- Mg$_6$O$_5$S in P2/m, monoclinic, [010] axis strained uniaxially by -0.75%: DFT (PBEsol) unit cell dimension a 5.433 angstrom, cell length b 3.081 angstrom, c-axis lattice parameter 7.623 angstrom, mass per unit volume 3.357 g cm⁻³, mean nearest-neighbour distance 2.127 angstrom, shortest Mg–X distance (X in the first shell) 2.073 angstrom
- InGaAlAs3 in Cm: SevenNet-0 (machine-learned potential) formation energy -0.36 eV/atom
- Mg$_2$Sb in I4/mmm, tetragonal: PET-OMAD-S (machine-learned potential) lowest Γ-point phonon frequency excluding acoustic modes (imaginary reported as negative) 60.85 cm⁻¹
- SiCl$_3$ in C2/m, monoclinic: r2SCAN+D3(BJ) shortest Cl–X distance (X in the first shell) 2.030 angstrom, d$_{max}$ from Cl to its first coordination shell 2.032 angstrom